SnGeSi₂O₈ (P1, No. 1), +1.2% biaxial strain in the (001) plane by PET-OMAD-S (machine-learned potential) => E_strained − E_unstrained 0.436 meV per atom, direction-averaged in-plane stress σip (positive for tension) 0.374 GPa
Be₁₂V (I4/mmm, No. 139), -1% biaxial strain in the (001) plane by PET-OMat-S (machine-learned potential) => E_strained − E_unstrained 1.701 meV per atom, direction-averaged in-plane stress σip (positive for tension) -3.325 GPa
BaSrTi₂O₆ (Cm, No. 8), +1.5% biaxial strain in the (001) plane by rigid-ion Morse (force field) (remark: doubtful) => E_strained − E_unstrained 3.968 meV per atom, direction-averaged in-plane stress σip (positive for tension) 3.276 GPa
Ce2SnSiO8 (I-4m2), -2% biaxial strain in the (110) plane by SevenNet-0 (machine-learned potential) => E_strained − E_unstrained 6.332 meV per atom, direction-averaged in-plane stress σip (positive for tension) -3.563 GPa
Sn₄AsF₄Cl (Cm, No. 8), +1% biaxial strain in the (010) plane by vdW-DF2 => E_strained − E_unstrained 0.568 meV per atom, direction-averaged in-plane stress σip (positive for tension) 0.360 GPa
AuHO₂, sheet, -0.75% uniaxial strain along a shortest lattice vector by PET-OMat-S+D3(BJ) (machine-learned potential) => E_strained − E_unstrained 0.629 meV per atom, σ2D (uniaxial, tensile positive) -0.715 N/m
InGaAl₄P₆ (C222, No. 21), -0.75% uniaxial strain along [010] by SevenNet-l3i5 (machine-learned potential) => E_strained − E_unstrained 0.257 meV per atom, uniaxial stress (tension positive) -0.505 GPa
rocksalt MgO, +1.5% uniaxial strain along [111] by rigid-ion Morse (force field) => E_strained − E_unstrained 1.751 meV per atom, uniaxial stress (tension positive) 3.958 GPa
ordered Mg₀.₂Hg₀.₈S (I4̄, No. 82), -3% uniaxial strain along [110] by PET-MAD-S 1.6+D3(BJ) (machine-learned potential) => E_strained − E_unstrained 1.978 meV per atom, uniaxial stress (tension positive) -0.773 GPa
TiNbAl₆ (C2/m, No. 12), +2% biaxial strain in the (100) plane, other dimensions held by MACE-MPA-0 (machine-learned potential) => E_strained − E_unstrained 12.97 meV per atom, direction-averaged in-plane stress σip (positive for tension) 6.321 GPa
Au2CuSn3 (P-3m1), -2% uniaxial strain along [1-100] by PET-OMat-S (machine-learned potential) => E_strained − E_unstrained 1.550 meV per atom, uniaxial stress (tension positive) -0.986 GPa
Ag₂Se (P2₁2₁2₁, No. 19), -0.75% biaxial strain in the (001) plane by DFT (LDA) (remark: doubtful: it relaxed to a cell whose proportions differ from the given one's by over 8%) => E_strained − E_unstrained 0.606 meV per atom, direction-averaged in-plane stress σip (positive for tension) -0.682 GPa